Within r2SCAN+rVV10, the reaction Zn-O + H2S → Zn-SH + H-O of one molecule with one Zn-O bond in non-crystalline InGaZnO4 (at one 1.92 Å bond picked as typical, with the attacked Zn bonded to 4 O, and the leaving O to 1 Ga, 1 Zn and 1 In at angles of 110° and 113° to the bond) (remark: this method missed its lab check on reaction energies; a learned potential made the glass; other bonds change too; the search is unsure in glasses with a metal) is found to have an energy of the product minus that of the free molecule plus the empty glass of 0.90 eV. decomposition of adsorbed CCCH2CC(O)O to adsorbed CCH2CC(O)O and adsorbed atomic carbon on the Ir(100) surface was studied in r2SCAN+rVV10//rev-vdW-DF2 (remark: not checked against measurements), where its reaction energy at infinite separation of the adsorbed species equals -0.68 eV.